DFT results

We ran LDA on Hf3ZrTi2N6 in Pm and found that its density of states N(E) averaged over approximately E_F ± 0.4 eV is 0.361 states/eV per atom. We ran GGA-PBE on the point defect La_Y in YNi2B2C (yttrium nickel borocarbide) in I4/mmm (1 in 5) and found that its density of states N(E) averaged over approximately E_F ± 0.4 eV is 0.386 states/eV per atom.